- ZnSnAs2(101) with a ZnSnP2(101) overlayer, lattice match 3: r2SCAN+rVV10 (remark: not checked against measurements) VBM of the film relative to the substrate -0.40 eV, CBM of the film relative to the substrate 0.62 eV